Calculated properties

When MgZn₃In₄As₄Se₄ [R3m] is calculated with DFT (PBEsol), the formation energy from the elements is -0.4 eV per atom. We ran DFT (PBEsol) on the (111) surface of RhNi₃ [Pm-3m] (film 6.2 angstroms in thickness) and found that its avg. NN distance r_NN is 2.483 angstrom, its separation of the film's two opposite outermost atomic planes is 4.127 angstrom and its shortest interatomic distance d_min is 2.474 angstrom. We ran HSE06 hybrid DFT on Nb₂Pd₄InGa [Pmmm] and found that its calculated VBM–CBM gap is 0.0 eV. We ran r2SCAN meta-GGA on the (110) surface of Ba₂PN₃ [Cmcm] (film 10.9 angstroms in thickness) and found that its E_vac − E_CBM is 1.3 eV. We ran HSE06+D3(BJ) on W3MoS2Se4Te2 [P3m1] (remark: doubtful) and found that its calculated maximum bandgap in the neighbourhood of the Fermi energy is 0.328 eV. We ran SevenNet-l3i5 (machine-learned potential) on CuAgB2C8N8 [F-43m] and found that its Debye temperature Θ_D from the average sound velocity is 262.1 K. When Y4Hf2As5P [Cm] is calculated with BEEF-vdW, the density of states N(E) averaged over approximately E_F ± 0.4 eV is 0.288 states/eV per atom and the enthalpy of mixing ΔH_mix from the P-3m1 end members Y₂HfP₃ and Y₂HfAs₃ is -0.003 meV/atom. We ran MACE-MPA-0 (machine-learned potential) on Mg2LaPrPt2In6 [Pmm2] and found that its transverse acoustic velocity v_T in polycrystalline form is 1.845 km/s and its Debye temperature Θ_D from the average sound velocity is 214.5 K. When monoclinic hafnium dioxide is calculated with SevenNet-l3i5 (machine-learned potential), the formation energy from the elements is -3.6 eV per atom. Experimentally, HfO2 (P21/c) has a formation enthalpy of -1144.7 kJ/mol, or -3.9547 eV/atom (monoclinic, 298 K). We ran DFT (PBEsol) on Ge₂SbTe₄ [P-1] and found that its density of states N(E) averaged over approximately E_F ± 0.4 eV is 0.361 states/eV per atom. We ran r2SCAN meta-GGA on K substituting for Ba in BaMgAu [P-6m2] (1 in 8) and found that its cell length a is 4.747 angstrom, its c-axis length is 4.821 angstrom, its mean dopant–neighbour distance over the 12 closest atoms is 3.657 angstrom and its volume change per atom is -0.535 %. We ran PET-OMat-S (machine-learned potential) on TaPdNiTe₃ [P2₁/m] (remark: doubtful: it includes the strain energy of another functional's geometry) and found that its formation energy from the elements is -0.4 eV per atom. When Ag₂ZnAsS₄ [I-4] is calculated with r2SCAN meta-GGA, the V/N is 22 A^3/atom. We ran r²SCAN+SOC on the (100) surface of Pd₇GaAs₂ [I4/mmm] (film 5.9 angstroms in thickness) (remark: doubtful: it includes the strain energy of another functional's geometry) and found that its surface energy per unit area is 1.2 J m-2. When a neutral Se-on-S antisite defect (SeS) in Cd₂HgS₂Se [I-4m2] (30-atom supercell) is calculated with DFT-LDA, the calculated E_gap (HOMO-LUMO) is 0.090 eV. When Hf₂RuZn [P4/mmm] is calculated with r²SCAN+SOC (remark: doubtful), the average electron speed at the Fermi level is 3.672 10⁵ m/s.